formula & symmetry & theory & result \\
\hline
BiGaPt$_2$Zr$_2$ & I$\bar{4}$2d & r2SCAN & rms thermal displacement of Zr atoms parallel to c at 298 K 0.065 Å; u$_{rms}$ of Zr perpendicular to c at 298 K 0.067 Å; rms thermal displacement of Pt atoms parallel to c at 298 K 0.068 Å; u$_{rms}$ of Pt perpendicular to c at 298 K 0.068 Å; rms thermal displacement of Ga atoms parallel to c at 298 K 0.075 Å; u$_{rms}$ of Ga perpendicular to c at 298 K 0.079 Å \\
Fr3Fe2Cl9 & P63/mmc & r²SCAN+U+rVV10 & rms thermal displacement of Fr atoms parallel to c at 298 K 0.158 Å; u$_{rms}$ of Fr perpendicular to c at 298 K 0.152 Å; rms thermal displacement of Fe atoms parallel to c at 298 K 0.130 Å; u$_{rms}$ of Fe perpendicular to c at 298 K 0.143 Å; rms thermal displacement of Cl atoms parallel to c at 298 K 0.150 Å; u$_{rms}$ of Cl perpendicular to c at 298 K 0.152 Å \\
SnCr$_2$SrO$_6$ & R3 & r²SCAN+U & rms thermal displacement of O atoms parallel to c at 298 K 0.075 Å; u$_{rms}$ of O perpendicular to c at 298 K 0.070 Å \\
Ca$_2$O$_2$Br$_3$ & C2/m & r²SCAN+rVV10 & u$_{rms}$(Br) along a at 298 K 0.131 Å; b-axis RMS displacement of Br at 298 K 0.130 Å; rms thermal displacement of Br atoms parallel to c at 298 K 0.139 Å \\
MgZnTeSe & R3m & r²SCAN+rVV10 & rms thermal displacement of Se atoms parallel to c at 298 K 0.114 Å; u$_{rms}$ of Se perpendicular to c at 298 K 0.114 Å \\
Ca$_3$SrSe$_4$ & Cmmm & r²SCAN+rVV10 & u$_{rms}$(Sr) along a at 298 K 0.091 Å; b-axis RMS displacement of Sr at 298 K 0.091 Å; rms thermal displacement of Sr atoms parallel to c at 298 K 0.088 Å; u$_{rms}$(Ca) along a at 298 K 0.096 Å; b-axis RMS displacement of Ca at 298 K 0.097 Å; rms thermal displacement of Ca atoms parallel to c at 298 K 0.096 Å \\
Hg$_2$SrO$_2$Cl$_2$ & P2$_1$/c & r2SCAN & u$_{rms}$(O) along a at 298 K 0.106 Å; b-axis RMS displacement of O at 298 K 0.116 Å; rms thermal displacement of O atoms parallel to c at 298 K 0.112 Å; u$_{rms}$(Cl) along a at 298 K 0.135 Å; b-axis RMS displacement of Cl at 298 K 0.133 Å; rms thermal displacement of Cl atoms parallel to c at 298 K 0.127 Å \\
TiAg$_2$SrF$_8$ & P2/m & r2SCAN & u$_{rms}$(Ti) along a at 298 K 0.111 Å; b-axis RMS displacement of Ti at 298 K 0.091 Å; rms thermal displacement of Ti atoms parallel to c at 298 K 0.121 Å; u$_{rms}$(F) along a at 298 K 0.159 Å; b-axis RMS displacement of F at 298 K 0.139 Å; rms thermal displacement of F atoms parallel to c at 298 K 0.152 Å \\
PdNa$_2$H$_4$ & I4/mmm & r2SCAN & rms thermal displacement of Na atoms parallel to c at 298 K 0.141 Å; u$_{rms}$ of Na perpendicular to c at 298 K 0.154 Å; rms thermal displacement of Pd atoms parallel to c at 298 K 0.121 Å; u$_{rms}$ of Pd perpendicular to c at 298 K 0.121 Å; rms thermal displacement of H atoms parallel to c at 298 K 0.226 Å; u$_{rms}$ of H perpendicular to c at 298 K 0.177 Å \\
GaAgSiSe$_4$ & I$\bar{4}$ & r²SCAN+rVV10 & rms thermal displacement of Se atoms parallel to c at 298 K 0.125 Å; u$_{rms}$ of Se perpendicular to c at 298 K 0.112 Å \\
MnSr$_2$AsO$_6$ & I4/m & r²SCAN+U & rms thermal displacement of Sr atoms parallel to c at 298 K 0.080 Å; u$_{rms}$ of Sr perpendicular to c at 298 K 0.072 Å; rms thermal displacement of Mn atoms parallel to c at 298 K 0.074 Å; u$_{rms}$ of Mn perpendicular to c at 298 K 0.053 Å; rms thermal displacement of As atoms parallel to c at 298 K 0.052 Å; u$_{rms}$ of As perpendicular to c at 298 K 0.054 Å \\
V$_2$Gd$_5$O$_{12}$ & C2 & r²SCAN+U & u$_{rms}$(O) along a at 298 K 0.075 Å; b-axis RMS displacement of O at 298 K 0.076 Å; rms thermal displacement of O atoms parallel to c at 298 K 0.079 Å \\